Simulation summary

HSE06 on r2SCAN geometries gives an O atom (neighbours Ga at 1.81 Å (which has 3 O), Zn at 1.91 Å (4 O), In at 2.08 Å (5 O); 3.01 Å from the defect) at an O vacancy (charge +1; the missing O was bonded to 1 In and 2 Ga; nearest metals In at 1.8 Å, Ga at 1.8 Å, Ga at 2.8 Å, Ga at 3.2 Å and Zn at 3.6 Å) in low-density amorphous structure of InGaZnO$_{4}$ at 4.75 grams per cubic centimetre (remark: a learned potential made the glass; this form is never the stable one in HSE06) a N$_{s}$↑ − N$_{s}$↓ in the atom's PAW sphere of 0.005 electrons and a n$_{p}$↑ − n$_{p}$↓ within the atomic PAW sphere of 0.047 electrons.